{"compound": "amorphous InGaZnO₄ (a-InGaZnO₄)", "system": "O atom (neighbours Ga at 2.05 Å (which has 6 O), In at 2.11 Å (6 O), In at 2.15 Å (3 O), In at 2.25 Å (5 O); 2.14 Å from the defect) at an O vacancy (charge 0; the missing O was bonded to 3 In and 1 Ga; nearest metals In at 1.7 Å, In at 2.2 Å, Ga at 2.2 Å, In at 2.3 Å and Ga at 3.5 Å)", "method": "HSE06 on r2SCAN geometries", "remark": "such values missed their lab check; a learned potential made the glass; it may ionize in a larger cell", "C_Q (e²qQ/h) of ¹⁷O [MHz]": 0.90, "electric field gradient asymmetry parameter": 0.62}